First-principles data

| Formula | Space group | System | Functional | Remark | Result |
|---|---|---|---|---|---|
| PtMn | No. 123 | applied [100]–[001] shear of +1.5% | PET-OMat-S (machine-learned potential) | doubtful: it relaxed to a cell whose proportions differ from the given one's by over 8% | ΔE vs. the undeformed cell 0.958 meV per atom; σ_shear 1.347 GPa |
| PdPtTe₂ | No. 164 | at a pressure of 1 GPa | r²SCAN | - | near-Fermi-level density of states (DOS, window half-width ≈ 0.2 eV) 0.483 states/eV per atom |